Simulation summary

Calculations on the initial uptake of tricarbonyl(trimethylenemethane)ruthenium after the inhibitor bis(dimethylamino)dimethylsilane (100 Pa; a layer with a one-molecule gap in each cell wherever it stays, which leaves SiOCH with none) on TiN(111), with a full layer of O in the places of the next N, and H on one O in three versus methylated amorphous SiO2 (a model of SiOCH), with 2.8 Si-CH3 and 1.4 OH per nm² (precursor at 10 Pa) with transition-state theory on r²SCAN+rVV10 (no better than guessing on published processes) (remark: this method missed its lab check on sticking probabilities; first steps on ideal surfaces, not a film's selectivity; one patch of a glass that a learned potential made; the slab may have a lower form; this approach missed its lab check on selectivity; uptake on SiOCH may be too low; uptake on oxidised TiN is rough) yield a lg of the uptake rate on surface-oxidised TiN relative to that on SiOCH, at 150 °C of -4.2.